NbMn(010) surface (Cmmm, no. 65) (9.0 Å thin film) was studied in PBE, where its total magnetic moment per atom equals 0.43 μ_B/atom.